Simulation summary

triclinic BiAuBr₆ in P1̄, no. 2; r2SCAN+rVV10; electron density of states mass 3.7 m_e; effective density of conduction states at 300 K 1.8e+20 per cm³; distance to the next conduction band 0.08 eV; hole mass 4.0 m_e; hole density of states mass 4.5 m_e; effective density of valence states at 300 K 2.4e+20 per cm³
monoclinic ZnNbF₆ in C2/m, no. 12; DFT-r2SCAN; electron density of states mass 15 m_e; effective density of conduction states at 300 K 1.5e+21 per cm³; distance to the next conduction band of its spin 0.00 eV; distance to the conduction bottom of the other spin 0.47 eV; hole mass 19 m_e; hole density of states mass 11 m_e
C13H14ClN3O3 in P-1; r2SCAN+rVV10; electron density of states mass 15 m_e; effective density of conduction states at 300 K 1.4e+21 per cm³; distance to the next conduction band 0.00 eV; hole mass 31 m_e; hole density of states mass 15 m_e; effective density of valence states at 300 K 1.4e+21 per cm³
K3ScPu2S6 in C2/m; r2SCAN+rVV10; electron density of states mass 18 m_e; effective density of conduction states at 300 K 1.8e+21 per cm³; distance to the next conduction band of its spin 0.00 eV; hole density of states mass 23 m_e; effective density of valence states at 300 K 2.7e+21 per cm³; distance to the next valence band of its spin 0.00 eV
orthorhombic thulium chromite; r2SCAN+U; electron density of states mass 4.1 m_e; effective density of conduction states at 300 K 2.1e+20 per cm³; distance to the next conduction band of its spin 0.00 eV; hole mass 3.8 m_e; hole density of states mass 8.7 m_e; effective density of valence states at 300 K 6.4e+20 per cm³
rhombohedral TlLaI in R3̄m, no. 166; r2SCAN+rVV10; electron density of states mass 1.7 m_e; effective density of conduction states at 300 K 5.4e+19 per cm³; distance to the next conduction band 0.76 eV; hole mass 0.78 m_e; hole density of states mass 0.81 m_e; effective density of valence states at 300 K 1.8e+19 per cm³
monoclinic Na₃MnRh₂S₆ in C2/m, no. 12; DFT-r2SCAN; electron density of states mass 11 m_e; effective density of conduction states at 300 K 9.7e+20 per cm³; distance to the next conduction band of its spin 0.74 eV; hole mass 3.1 m_e; hole density of states mass 4.2 m_e; effective density of valence states at 300 K 2.1e+20 per cm³
C14H13N3O in P21; r2SCAN+rVV10; electron density of states mass 5.5 m_e; effective density of conduction states at 300 K 3.2e+20 per cm³; distance to the next conduction band 0.00 eV; hole mass 4.9 m_e; hole density of states mass 4.5 m_e; effective density of valence states at 300 K 2.4e+20 per cm³
CuC4N10H10Cl2 in P-1; r2SCAN+rVV10; electron density of states mass 10 m_e; effective density of conduction states at 300 K 8.3e+20 per cm³; distance to the next conduction band of its spin 1.92 eV; distance to the conduction bottom of the other spin 1.98 eV; hole mass 5.8 m_e; hole density of states mass 4.2 m_e
orthorhombic Fr₃O₄At in Imm2, no. 44; r2SCAN+rVV10; electron density of states mass 2.8 m_e; effective density of conduction states at 300 K 1.2e+20 per cm³; distance to the next conduction band 0.50 eV; hole mass 1.3 m_e; hole density of states mass 6.7 m_e; effective density of valence states at 300 K 4.4e+20 per cm³
trigonal WTeSe in P3̄m1, no. 164; r2SCAN+rVV10; electron density of states mass 1.5 m_e; effective density of conduction states at 300 K 4.8e+19 per cm³; distance to the next conduction band 0.00 eV; hole mass 0.83 m_e; hole density of states mass 1.3 m_e; effective density of valence states at 300 K 3.9e+19 per cm³
monoclinic SrCa₂CoF₈ in P2/m, no. 10; r2SCAN+U; electron density of states mass 28 m_e; effective density of conduction states at 300 K 3.7e+21 per cm³; distance to the next conduction band of its spin 0.29 eV; hole density of states mass 28 m_e; effective density of valence states at 300 K 3.7e+21 per cm³; distance to the next valence band of its spin 0.02 eV
orthorhombic BaSrP₂O₇ in Pnma, no. 62; DFT-r2SCAN; electron density of states mass 0.54 m_e; effective density of conduction states at 300 K 1e+19 per cm³; distance to the next conduction band 0.64 eV; hole mass 4.9 m_e; hole density of states mass 6.7 m_e; effective density of valence states at 300 K 4.4e+20 per cm³
monoclinic Cs₃EuF₇ in Cm, no. 8; DFT-r2SCAN; electron density of states mass 12 m_e; effective density of conduction states at 300 K 9.9e+20 per cm³; distance to the next conduction band of its spin 0.20 eV; distance to the conduction bottom of the other spin 3.82 eV; hole mass 13 m_e; hole density of states mass 9.7 m_e
orthorhombic CsAgO₂ in Cmcm, no. 63; DFT-r2SCAN; electron density of states mass 7.8 m_e; effective density of conduction states at 300 K 5.5e+20 per cm³; distance to the next conduction band 0.00 eV; hole mass 2.9 m_e; hole density of states mass 7.2 m_e; effective density of valence states at 300 K 4.8e+20 per cm³
tetragonal CsTcF₈ in P4/nmm, no. 129; DFT-r2SCAN; electron density of states mass 20 m_e; effective density of conduction states at 300 K 2.2e+21 per cm³; distance to the next conduction band 0.00 eV; hole density of states mass 38 m_e; effective density of valence states at 300 K 5.9e+21 per cm³; distance to the next valence band 0.00 eV